Compound; Space group; System; Method; Remark; Result
VGe2; I4/mmm; +1.8% shear strain between [001] and [110]; r2SCAN meta-GGA; without LO-TO splitting; top optical phonon 247 cm⁻¹
Li3H2F; Immm; -; DFT (PBEsol); -; static permittivity 10.8
Mg3ZrPt4; Im-3m; -; DFT (PBEsol); -; "density of states within about 0.2 eV of the Fermi level 0.549 states/eV per atom; elastic constant C11 138.2 GPa; elastic constant C12 149.1 GPa; elastic constant C44 74.08 GPa"
RuLiZn2; P4/mmm; -; r²SCAN+SOC; -; density of states within about 0.2 eV of the Fermi level 0.385 states/eV per atom
BaCaZn2Al2; P-3m1; -; AM05; -; energy of formation -0.21 eV per atom
Ba3Lu2O7; I4/mmm; under biaxial strain of +2% in the (110) plane; MACE-MPA-0 (machine-learned potential); -; volume 17.7 Å³ per atom
InBNP; P3m1; at p = 7.5 GPa; LAK; -; volume 13.6 Å³ per atom
AlTe; R-3m; -; DFT-LDA; doubtful: it includes the strain energy of another functional's geometry; energy of formation -0.32 eV per atom
Ag3TiF7; R3m; -; DFT (PBEsol); -; mean electron mass 0.64 electron masses
Mg2CdN2; C2/m; keeping the Mg2ZnN2 lattice; DFT (PBEsol); without LO-TO splitting; top optical phonon 726 cm⁻¹
ordered AgGa0.5Al0.5O2; P-3m1; -; r2SCAN meta-GGA; without LO-TO splitting; top optical phonon 743 cm⁻¹
LiAg3Ge2O6; P21; -; HSE06 hybrid DFT; doubtful: the cell and its end members may not have kept one structure; energy of mixing from Ag2GeO3 and Li2GeO3 in the P212121 structure 2.803 meV/atom